DFT results

tetragonal SrZrRh [#129]
functional: r²SCAN
mean imaginary part of the interband dielectric function from 800 to 2500 nm: 19

orthorhombic La2PdZn3 [#69]
functional: r²SCAN
E_form: -0.5 eV atom⁻¹